amorphous InGaZnO₄, O atom (neighbours Zn at 1.90 Å (which has 3 O), Zn at 2.00 Å (4 O), In at 2.17 Å (5 O); 2.03 Å from the defect) at an O vacancy (charge +2; the missing O was bonded to 1 In and 3 Zn; nearest metals Zn at 2.2 Å, In at 2.2 Å, Zn at 2.4 Å, Zn at 2.5 Å and Zn at 3.3 Å) by r2SCAN with a full core hole (remark: such values missed their lab check; a learned potential made the glass) → defect-induced shift of the same atom's O K-edge onset 0.03 eV, shift in the center of gravity of the O K-edge absorption relative to the same atom without the defect -0.75 eV
amorphous In-Ga-Zn oxide (In:Ga:Zn = 3:1:2), O atom (neighbours In at 2.09 Å (which has 5 O), In at 2.16 Å (6 O), In at 2.19 Å (6 O); 3.59 Å from the defect) at an O vacancy (charge +2; the missing O was bonded to 2 In and 1 Ga; nearest metals Ga at 2.4 Å, In at 2.6 Å, Ga at 3.2 Å, In at 3.3 Å and Zn at 3.4 Å) by r2SCAN with half a core hole (remark: such values missed their lab check; a learned potential made the glass) → defect-induced shift of the same atom's O K-edge onset 0.30 eV, shift in the center of gravity of the O K-edge absorption relative to the same atom without the defect 0.00 eV